Simulation summary

| Crystal | Symmetry | Functional | Remark | Bulk over shear modulus | Longitudinal sound speed [km/s] | Transverse sound speed [km/s] | Mean sound speed [km/s] | Debye temperature [K] | Minimum lattice thermal conductivity [W/(m K)] |
|---|---|---|---|---|---|---|---|---|---|
| Ti5Si3N | P63/mcm | r2SCAN | metallic, and in good metals electrons carry most of the heat | 1.32 | 8.68 | 5.33 | 5.88 | 734 | 1.9 |
| CaMgGe | P-62m, #189 | r2SCAN | - | 1.13 | 5.82 | 3.71 | 4.08 | 427 | 0.91 |
| Sc2Pt2Ga3Al | Cm, #8 | r2SCAN | metallic, and in good metals electrons carry most of the heat | 2.13 | 4.88 | 2.62 | 2.93 | 339 | 0.85 |
| Ba3InAlSi2 | Imm2, #44 | r2SCAN | metallic, and in good metals electrons carry most of the heat | 1.63 | 3.89 | 2.26 | 2.51 | 233 | 0.46 |
| manganese thiogallate | I-42m, #121 | r2SCAN | - | 1.94 | 4.75 | 2.63 | 2.93 | 313 | 0.72 |
| TiBe3 | R-3m | r2SCAN | metallic, and in good metals electrons carry most of the heat | 1.09 | 9.73 | 6.25 | 6.86 | 942 | 2.6 |
| C14H12S6 | C2/c, #15 | r²SCAN+rVV10 | - | 2.04 | 3.58 | 1.95 | 2.17 | 284 | 0.80 |
| C10H22Br2N2 | C2/c, #15 | r²SCAN+rVV10 | - | 2.71 | 3.38 | 1.68 | 1.89 | 269 | 0.86 |
| FeMo2Te4 | P1, #1 | r²SCAN+rVV10 | metallic, and in good metals electrons carry most of the heat | 2.32 | 2.99 | 1.57 | 1.75 | 179 | 0.40 |
| Na5MnO4 | Pmn21, #31 | r²SCAN+U | - | 1.92 | 5.88 | 3.26 | 3.63 | 456 | 1.2 |
| KTiS2 | R3m | r2SCAN | - | 1.58 | 6.00 | 3.51 | 3.90 | 420 | 0.95 |
| Sr2Ir2In3Sn | Cm, #8 | r2SCAN | metallic, and in good metals electrons carry most of the heat | 1.92 | 3.49 | 1.94 | 2.16 | 221 | 0.49 |
| Sr4NiO6 | R-3c, #167 | r²SCAN+U | - | 1.72 | 5.82 | 3.33 | 3.70 | 455 | 1.2 |
| SrMgF4 | Cmc21 | r2SCAN | - | 2.08 | 5.56 | 3.01 | 3.36 | 423 | 1.1 |
| InMoO4 | Cmmm | r²SCAN+U | - | 2.37 | 7.19 | 3.74 | 4.18 | 543 | 1.6 |
| Sc4IrZn2Ga | R-3m | r2SCAN | metallic, and in good metals electrons carry most of the heat | 1.87 | 5.15 | 2.87 | 3.20 | 364 | 0.89 |